{"compound": "Sc adatom on free-standing 1H-MoSe2 monolayer with a MoSe_6 vacancy, one Mo removed with all six nearest Se", "system": "at the top of the penetration barrier", "method": "r2SCAN+rVV10", "deformation energy of the sheet [eV]": 1.22}
{"compound": "near-interfacial oxygen vacancy in the Si4O5N2/Si(001) system", "system": "4.7 Å into the amorphous Si4O5N2 from interface 1, total charge 0, reaction: among the atoms of Si-Si + H2, a step that breaks H-H and forms Si-H and Si-H", "method": "r2SCAN + transition-state theory with a kT/h prefactor", "remark": "one path at one site in one model; a more direct path may be much lower; may include a change elsewhere in the stack; not checked against measurements", "log10 kf (kf in s⁻¹, ZPE-corrected) at 125 °C": -2.1, "log10 kf (kf in s⁻¹, ZPE-corrected) at 400 °C": 4.3, "log10(k_reverse [s⁻¹]) at 125 °C, incl. ZPE": -34.0, "log10(k_reverse [s⁻¹]) at 400 °C, incl. ZPE": -14.6}
{"compound": "dissociative attachment of a free electron to TeOF (gas phase, products TeF⁻ and O)", "method": "CCSD(T)//ωB97X-D3(BJ)", "remark": "not checked against measurements", "thermochemical threshold Eth(0 K) [eV]": 1.80}
{"compound": "a-In-Zn-O (cation ratio In:Zn = 2:1)", "system": "O vacancy (charge +1; the missing O was bonded to 1 In and 3 Zn; nearest metals Zn at 1.9 Å, Zn at 2.4 Å, In at 2.4 Å, Zn at 2.5 Å and In at 3.3 Å)", "method": "HSE06 on r2SCAN geometries", "remark": "not checked against measurements; a learned potential made the glass; this form is never the stable one in HSE06", "overall ESR hyperfine broadening from In, Ga and H nuclei (standard deviation σ) [mT]": 425.4, "standard deviation σ of the entire In, Ga and H hyperfine pattern in ESR after removing the nucleus with the largest contribution [mT]": 8.6, "participation ratio P of the spin distribution (~170-atom cell, whole cell = 1)": 0.032}